When missing O atom with 2 H atoms added, near the boundary of amorphous HfO2 on amorphous In3GaZn2O8 (0.1 Å into the amorphous HfO2 from interface 1) is calculated with HISS (remark: one site in one model; a lower structure may be missing; the passivant doesn't stay bonded at the defect; a nearby site is lower; a lower state of another sort isn't counted; not checked against measurements), the total binding energy with respect to 2 isolated H atoms (positive = stable), Fermi level at the a-In3GaZn2O8 valence band edge is 10.77 eV and the E_B (positive = exothermic binding) from 2 atomic H, midgap E_F in a-In3GaZn2O8 is 7.59 eV.